Simulation summary

- ordered Mg0.5Zn0.5O (Pmn21), -1.6% uniaxial strain along [001]: r²SCAN+rVV10 strain energy per atom 0.975 meV per atom, uniaxial tensile stress (negative in compression) -1.609 GPa
- silicon diselenide (Ibam), -1.5% biaxial strain in the (100) plane: PBE+D3(BJ) strain energy per atom 2.403 meV per atom, ⟨σ∥⟩ (tension positive) -0.902 GPa
- AlIn2ScO6 (Cm), +1% uniaxial strain along [100]: PBE strain energy per atom 0.311 meV per atom, uniaxial tensile stress (negative in compression) 0.965 GPa
- cuprite copper(I) oxide, +0.75% uniaxial strain along [001]: rigid-ion Morse (force field) strain energy per atom -0.028 meV per atom, uniaxial tensile stress (negative in compression) -0.093 GPa